Calculated properties

crystal  case  theory  remark  molybdenum–phosphorus distance for the 4 closest phosphorus neighbors [Å]  radial force constant kr between Mo and each of its 4 nearest P neighbours [eV/Å²]
zinc blende BP  Mo_B, charge state -1  DFT-PBEsol  from a small supercell, whose images affect the defect strongly  2.21  18.5